Within r2SCAN+rVV10, TiTaCo3Ir [No. 160] is found to have a ΔHf of -0.32 eV atom⁻¹.
IrNi3Ag4 [No. 160] was studied in PET-OMat-S (machine-learned potential), where its ΔHf equals 0.25 eV atom⁻¹.
Within GGA-PBEsol, CoRu3Cu4 [P4mm] is found to have a ΔHf of 0.16 eV atom⁻¹.
TiMoFe2As4 [Pm] was studied in HSE06, where its ΔHf equals -0.40 eV atom⁻¹.
Al4As3N [No. 221] was studied in PET-OMat-S (machine-learned potential), where its ΔHf equals 0.03 eV atom⁻¹.
Within SOGGA, TiCo3CuAl [No. 38] is found to have a ΔHf of -0.20 eV atom⁻¹.
Zr2NbCo2 [No. 71] was studied in PET-OMat-S (machine-learned potential), where its ΔHf equals -0.25 eV atom⁻¹.
Within SCAN, ZrMoS2Te2 [No. 156] (remark: doubtful: it includes the strain energy of another functional's geometry) is found to have a ΔHf of -0.82 eV atom⁻¹.
Within HSE06, Li3NbS2Se2 [Cc] is found to have a ΔHf of -1.21 eV atom⁻¹.
CsLi2I3 [P-4m2] was studied in r2SCAN+SOC, where its ΔHf equals -1.62 eV atom⁻¹.
WIr2Ga [No. 123] was studied in HSE06 (remark: doubtful: it includes the strain energy of another functional's geometry), where its ΔHf equals -0.49 eV atom⁻¹.
V2Pt2Se5Te3 [No. 156] (in the ferromagnetic phase) was studied in mBEEF (remark: doubtful: it includes the strain energy of another functional's geometry), where its ΔHf equals -0.45 eV atom⁻¹.
Within HSE06, MgY2Ag [No. 99] (remark: doubtful: it includes the strain energy of another functional's geometry) is found to have a ΔHf of -0.14 eV atom⁻¹.
Within optB86b-vdW, Sr4PdAg3 [R-3m] (remark: doubtful: it includes the strain energy of another functional's geometry) is found to have a ΔHf of -0.36 eV atom⁻¹.
Within r2SCAN+rVV10+SOC, CsAgF6 [No. 148] is found to have a ΔHf of -1.57 eV atom⁻¹.
Within rVV10, Mo3TaSe8 [No. 164] (remark: doubtful: it includes the strain energy of another functional's geometry) is found to have a ΔHf of -0.42 eV atom⁻¹.
Within PET-OMat-S (machine-learned potential), Ba2Pd3Bi3 [No. 71] is found to have a ΔHf of -0.61 eV atom⁻¹.
VCo [P4/nmm] was studied in HSE06 (remark: doubtful: it includes the strain energy of another functional's geometry), where its ΔHf equals -0.20 eV atom⁻¹.
Within HSE06+D3(BJ), C7H4I2Se [P21/m] is found to have a ΔHf of 0.21 eV atom⁻¹.
Mg2Cd2TeSe3 [No. 6] was studied in r²SCAN, where its ΔHf equals -1.03 eV atom⁻¹.
Within LAK, PbB2ZrO6 [No. 148] is found to have a ΔHf of -2.82 eV atom⁻¹.
Within PET-OMat-S (machine-learned potential), Ca4As2HBr [R-3m] (R-3m order with 20% unlike pairs) (remark: doubtful: the cell's symmetry or starting geometry may have kept it from a lower structure) is found to have a ΔHf of -0.98 eV atom⁻¹.
Within LDA, IrSn2 [C2/m] (remark: doubtful: it includes the strain energy of another functional's geometry) is found to have a ΔHf of -0.21 eV atom⁻¹.
Within r2SCAN+SOC, ZrAg6Al [No. 123] is found to have a ΔHf of 0.00 eV atom⁻¹.
ordered SnS0.75Te0.25 [No. 38] was studied in SCAN (remark: doubtful: it includes the strain energy of another functional's geometry), where its ΔHf equals -0.31 eV atom⁻¹.
MoTiGaC [No. 164] was studied in GGA-PBEsol, where its ΔHf equals -0.54 eV atom⁻¹.
GaSCl [No. 160] was studied in N12 (remark: doubtful: it includes the strain energy of another functional's geometry), where its ΔHf equals -0.88 eV atom⁻¹.
VMo2 [No. 139] was studied in SevenNet-0 (machine-learned potential), where its ΔHf equals -0.13 eV atom⁻¹.
Ag2PbSiSe2Te2 [C2] was studied in GGA-PBEsol, where its ΔHf equals -0.19 eV atom⁻¹.
Within GGA-PBEsol, Mg4NiSTe4 [No. 82] is found to have a ΔHf of -0.66 eV atom⁻¹.
HfZr4Zn [No. 123] was studied in rMS-RPBEl, where its ΔHf equals -0.07 eV atom⁻¹.
Within r²SCAN, CoCuAl [F-43m] is found to have a ΔHf of 0.32 eV atom⁻¹.